AlEt3 adsorbed on bare β-Si3N4(0001), coverage 0.67 per nm², reacted: split into Al (on N) and 3 × C2H5 (on Si), 3 Al-C bonds opened by r2SCAN+rVV10 (remark: not checked against measurements; counts from the monomer, though the vapour can be largely dimers; the surface is metastable, as it has a lower form; other products may be lower) -> reactive adsorption energy from the gas (negative if exothermic) -8.29 eV
GeCl4/monoclinic ZrO2(-111) adsorption system, bare surface, coverage 0.75 per nm², reacted: split into GeCl3 (on O and Zr) and Cl (on Zr), 1 Ge-Cl bond opened by r2SCAN+rVV10 (remark: not checked against measurements; other products may be lower) -> reactive adsorption energy from the gas (negative if exothermic) -2.49 eV
CF2 adsorbed on low-cristobalite SiO2(101) with a surface Si–H density of 4.9 nm⁻², coverage 0.61 per nm², reacted: CHF2 (with H from the surface, on Si) by ωB97M-V//r2SCAN+rVV10 (remark: not checked against measurements; other products may be lower) -> reactive adsorption energy from the gas (negative if exothermic) -2.54 eV
ClF3 adsorbed on a bare GaAs(110) slab, coverage 0.74 per nm², reacted: split into Cl (on As), F (on As) and 2 × F (on Ga), 3 Cl-F bonds opened by RPBE-D3//r2SCAN+rVV10 (remark: the same calculation in r2SCAN+rVV10 missed its lab check) -> reactive adsorption energy from the gas (negative if exothermic) -7.93 eV